r²SCAN-D4//ωB97X-D3(BJ) run on the gas-phase dissociative ionization e⁻ + BMe3(SMe2) → BMe3 + Me2S⁺ + 2 e⁻ (remark: not checked against measurements) finished: thermochemical onset at 0 K = 8.71 eV
CCSD(T)//ωB97X-D3(BJ) run on gas-phase ion-pair formation e⁻ + NiCl2(SMe2) → NiCl(SMe2)⁺ + Cl⁻ + e⁻ (remark: not checked against measurements) finished: thermochemical onset at 0 K = 7.51 eV
B2GP-PLYP-D3(BJ)//ωB97X-D3(BJ) run on the gas-phase dissociative ionization e⁻ + Sb(NEtMe)2(OH) → Sb(NEtMe)(OH)⁺ + NEtMe + 2 e⁻ (remark: not checked against measurements) finished: thermochemical onset at 0 K = 8.61 eV
CCSD(T)//ωB97X-D3(BJ) run on gas-phase dissociative ionization e⁻ + La(SMe)3 → La(SMe)2 + SMe⁺ (rearranged) + 2 e⁻ (remark: not checked against measurements) finished: thermochemical onset at 0 K = 11.71 eV
PBE0-D3(BJ)//ωB97X-D3(BJ) run on gas-phase dissociative electron attachment e⁻ + Se(NHMe)(NEtMe) → Se(NHMe)⁻ + NEtMe (remark: not checked against measurements) finished: thermochemical onset at 0 K = 0.48 eV
ωB97M-V//ωB97X-D3(BJ) run on gas-phase ion-pair formation e⁻ + VCp(OH) → V(OH)⁺ + Cp⁻ + e⁻ (remark: not checked against measurements; unsure, as CCSD(T) disagrees) finished: thermochemical onset at 0 K = 9.53 eV
B2GP-PLYP-D3(BJ)//ωB97X-D3(BJ) run on gas-phase dissociative electron attachment e⁻ + SeMe(OSiMe3) → Se(OSiMe3)⁻ + CH3 (remark: not checked against measurements) finished: thermochemical onset at 0 K = 0.51 eV
ωB97M-V//ωB97X-D3(BJ) run on the gas-phase dissociative electron attachment e⁻ + MoCl2(NCMe)2 → MoCl(NCMe)2⁻ + Cl, NCMe: acetonitrile (remark: not checked against measurements) finished: thermochemical onset at 0 K = 1.81 eV
CCSD(T)//ωB97X-D3(BJ) run on gas-phase dissociative ionization e⁻ + Si(iBu)F3 → SiF3⁺ + iBu + 2 e⁻ (remark: not checked against measurements) finished: thermochemical onset at 0 K = 13.32 eV
CCSD(T)//ωB97X-D3(BJ) run on gas-phase dissociative ionization e⁻ + TeMe(OtBu) → TeMe⁺ + OtBu + 2 e⁻ (remark: not checked against measurements) finished: thermochemical onset at 0 K = 10.63 eV
B2GP-PLYP-D3(BJ)//ωB97X-D3(BJ) run on gas-phase dissociative ionization e⁻ + TeMe(NEt2) → Te(NEt2) + CH3⁺ + 2 e⁻ (remark: not checked against measurements) finished: thermochemical onset at 0 K = 11.73 eV
r²SCAN-D4//ωB97X-D3(BJ) run on [M − Cl]⁻ channel of gas-phase DEA to M = YCl3(py), yielding YCl2(py)⁻, py: pyridine (remark: not checked against measurements) finished: thermochemical onset at 0 K = 3.27 eV
ωB97M-V//ωB97X-D3(BJ) run on gas-phase dissociative electron attachment e⁻ + Ti(NMe2)3(O2CH) → Ti(NMe2)3⁻ + O2CH (remark: not checked against measurements; a ground state's spin is unsure) finished: thermochemical onset at 0 K = 4.90 eV
CCSD(T)//ωB97X-D3(BJ) run on gas-phase dissociative ionization e⁻ + CoCp(NH3) → Co(NH3)⁺ + Cp + 2 e⁻ (remark: not checked against measurements; some of this molecule's thresholds have a large triples correction) finished: thermochemical onset at 0 K = 9.94 eV
r²SCAN-D4//ωB97X-D3(BJ) run on the gas-phase ion-pair formation e⁻ + P(NH2)(OtBu)2 → P(NH2)(OtBu)⁺ + OtBu⁻ + e⁻ (remark: not checked against measurements) finished: thermochemical onset at 0 K = 7.81 eV
CCSD(T)//ωB97X-D3(BJ) run on gas-phase dissociative ionization e⁻ + Y(NH2)(OEt)2 → Y(OEt)2⁺ + NH2 + 2 e⁻ (remark: not checked against measurements) finished: thermochemical onset at 0 K = 9.46 eV